r2SCAN meta-GGA gives Ge in I4/mmm a calculated band gap of 0.00 eV.
r2SCAN meta-GGA gives Na2Ba2ZrO5 in P4/mmm a calculated band gap of 3.21 eV.
r2SCAN meta-GGA predicts that Fe₃Ga₂Ge₃ in P-4n2, no. 118 has a calculated band gap of 0.44 eV.
r2SCAN+U predicts that GeVO4 in I41md has a calculated band gap of 1.49 eV.